Within DFT-PBEsol, Cu solute at the Al Σ5(310)[001] STGB (fcc) (areal solute density 0.99 atoms/nm²) (remark: the same calculation in r2SCAN missed its lab check) is found to have a lowest segregation energy E_seg,min with respect to the most stable solute site in bulk Al (negative if bound) of -0.50 eV.